First-principles data

PBEsol run on ordered SiAs0.5P0.5, 2D sheet, +1% biaxial strain in its plane finished: EA = 4.03 eV
r2SCAN run on MoO2, 2D sheet, +2% biaxial strain in its plane finished: EA = 6.14 eV
PBEsol run on GeWTe3, 2D sheet finished: EA = 4.28 eV
PBE run on ordered InSe0.5S0.5, 2D sheet, +2.4% biaxial strain in its plane (remark: doubtful) finished: EA = 4.97 eV
TPSS run on BiSbTe3, 2D sheet, -1.5% uniaxial strain in its plane, at right angles to a shortest lattice vector finished: EA = 4.20 eV
PBEsol run on CdSeMoO6, sheet, -1.5% biaxial strain in its plane finished: EA = 5.10 eV
r2SCAN run on InS, 2D sheet, on the lattice of InSe finished: EA = 4.85 eV
PBEsol run on SnBiSbSe4, 2D sheet finished: EA = 4.87 eV